MoSeS (Pm), sheet, 2 layers
functional: PBE+D3(BJ)
cleaving energy: 0.56 J/m2

HgMgZnSe3 (P1)
functional: MACE-MPA-0 (machine-learned potential)
average volume per atom: 27.1 Å³/atom

Mn (Fm-3m), (110) surface, 12.4 Å film
functional: WC
remark: doubtful
work function: 4.45 eV
measured: Mn (I-43m): work function 3.8 eV (photoelectric)

Hf2SnS5O, free-standing 2D crystal
functional: GGA-PBE
directional harmonic mean hole mass ⟨1/mh*⟩⁻¹: 0.339 mₑ